Calculated properties

We ran LAK on r2SCAN geometries on an O atom (bonded to 3 In; 2.14 Å from the defect) at interstitial H (charge +1; as a hydroxyl; nearest metals In at 2.5 Å, In at 2.7 Å, In at 2.9 Å, In at 3.0 Å and In at 3.1 Å) in amorphous In-Ga oxide (In:Ga = 3:1) (remark: such values missed their lab check; a learned potential made the glass) and found that its ¹⁷O quadrupole coupling constant (C_Q) is 3.84 MHz.

When the second transition state for Cd–Te bond cleavage in Cd(OH)(H$_2$O)$_2$-TeH (CdTe cluster model) by H$_3$PO$_4$ in aqueous solution (3 further explicit waters, etchant at 1 mol/L, a path on which the metal first binds the new group; at this point: Cd-O forms and Cd-Te breaks) is calculated with ωB97M-V/SMD//B3LYP-D4, the Wiberg bond order (WBO) of the cadmium–tellurium bond to the leaving group is 0.09, the intrinsic atomic orbital (IAO) charge on the Cd center is 1.56 e, the IAO charge on the leaving Te is -0.71 e and the WBI(Cd–O, forming) is 0.10.

When an O atom (neighbours Ga at 1.84 Å (which has 4 O), Ga at 1.95 Å (3 O), Zn at 2.03 Å (4 O), Zn at 2.38 Å (5 O); 3.26 Å from the defect) at an O vacancy (charge 0; the missing O was bonded to 2 Ga and 1 Zn; nearest metals Ga at 1.5 Å, Ga at 1.5 Å, Zn at 2.3 Å, Ga at 2.9 Å and Ga at 3.3 Å) in amorphous oxide of Ga and Zn in the atomic ratio 2:1 (1 eV broadening, energy scale calibrated to ZnO's measured peak) is calculated with r2SCAN with half a core hole (remark: such values missed their lab check; a learned potential made the glass), the E$_{onset}$ (O K-edge, σ = 0.25 Mb) is 532.27 eV, the intensity-weighted mean energy of the O K-edge absorption (528–548 eV) is 538.92 eV, the photon energy of the 1st of 3 absorption maxima at the oxygen K edge is 535.3 eV, the absorption peak position E$_{peak}$ at the O K edge (peak 2 of 3) is 538.2 eV and the O K-edge XANES peak position (peak 3 of 3) is 547.0 eV.

We ran HSE06 on r2SCAN geometries on an O atom (bonded to 2 In and 1 Zn; 2.92 Å from the defect) at interstitial H (charge +1; as a hydroxyl; nearest metals Ga at 2.4 Å, In at 2.6 Å, Zn at 2.9 Å, In at 3.1 Å and In at 3.2 Å) in amorphous phase of In-Ga-Zn-O with 5:1:6 cation stoichiometry (remark: such values missed their lab check; a learned potential made the glass) and found that its ¹⁷O quadrupole coupling constant (C_Q) is 6.44 MHz.

We ran a mean-field microkinetic model on optB88-vdW//rev-vdW-DF2 (worse than guessing on published processes) on thermal atomic layer deposition of nickel on Ni(111) from cyclopentadienylnickel nitrosyl, then O$_2$, then CH$_3$OH (doses: 10 Pa for 2 s then 100 Pa for 10 s then 100 Pa for 10 s, with 5 s purges) (remark: this model missed its lab check; the model has no sink for the precursor's carbon, so any that stays limits growth; no sign that the precursor is stable; saturation is unsure, as dense layers rebuild the surface) and found that its atomic layer deposition window, upper temperature (scanned 50–400 °C) is 400 °C.

When a Ga atom (with a share of the trapped electrons; neighbours O at 1.94, 1.96 and 1.97 Å; nearest metal Zn at 2.61 Å; 1.34 Å from the defect) at an O vacancy (charge 0; the missing O was bonded to 2 Ga and 1 Zn; nearest metals Ga at 1.3 Å, Zn at 1.9 Å, Ga at 2.7 Å, Zn at 2.8 Å and In at 3.4 Å) in amorphous phase of In-Ga-Zn-O with 2:1:2 cation stoichiometry is calculated with HSE06 on r2SCAN geometries (remark: such values missed their lab check; a learned potential made the glass; includes a lasting rearrangement of the glass), the nuclear quadrupole coupling constant C_Q of ⁷¹Ga is -23.9 MHz and the η$_Q$ is 0.12.

When a freestanding (100)-oriented antipolar Pbca HfO$_2$ thin film with a thickness of 6 cation layers (indexed on a 10.0 × 5.2 × 5.0 Å cell, with 2 NH3 taken up on each face per 26 Å² cell) is calculated with PBEsol on r2SCAN+rVV10 geometries (remark: not checked against measurements; the bare film is only metastable), the integral adsorption energy per NH$_3$, starting from the uncovered film (negative for exothermic uptake) is -1.292 eV.

When the reaction Al(C2H5)(Cp)* → Al(C2H5)* + (Cp)* on Al-terminated Ni2Al3(10-11) is calculated with rev-vdW-DF2 (remark: the saddle has no imaginary mode on a rigid slab), the aluminum-carbon distance in the activated complex (bond being broken) is 2.67 Å, the net Bader charge on the adsorbate in the activated complex is -1.71 e and the ZPE correction to the forward barrier is -0.01 eV.